First-principles data

At the DFT-LDA level, rhombohedral ZnMoO$_3$ (space group R-3) (remark: doubtful: it includes the strain energy of another functional's geometry) shows a formation energy of -1.92 eV per atom.

At the HSE06 hybrid DFT level, orthorhombic Ta$_5$Nb$_4$ (space group Fmmm) (-2.25% uniaxial strain along [010]) shows a calculated band gap of 0.00 eV.